First-principles data

## β-Si3N4 in P63/m, Sb on Si's site, charge +1
DFT-r2SCAN results
remark: such values missed their lab check
initial-state N 1s core-level binding-energy shift relative to the perfect crystal (single atom 1.9 Å from the defect center, lower value of the 2 inequivalent sites at that distance): 1.11 eV
average initial-state N 1s core-level shift (CLS, binding-energy scale) from pristine bulk for 3 atoms in the shell 1.9 Å from the defect center, higher in value of the shell's 2 environments: 1.23 eV
initial-state chemical shift of the nitrogen 1s binding energy for one atom 2.9 Å from the centre of the defect, referenced to the perfect lattice: 0.93 eV
ΔEB(N 1s) relative to the perfect crystal (initial state, mean of 3 atoms 3.3 Å from the defect centre): 0.67 eV

## wurtzite gallium(III) nitride in P6₃mc, H–F complex (Hᵢ–F_N), charge state +1
DFT-r2SCAN results
remark: such values missed their lab check
initial-state chemical shift of the nitrogen 1s binding energy for one atom 3.4 Å from the centre of the defect, referenced to the perfect lattice: 0.39 eV
initial-state N 1s core-level binding-energy shift relative to the perfect crystal (single atom 3.5 Å from the defect center, lower value of the 2 inequivalent sites at that distance): 0.32 eV
N 1s BE(defective) − BE(pristine), initial state only, single atom, higher-valued of 2 kinds of site at 3.5 Å from the defect centre: 0.49 eV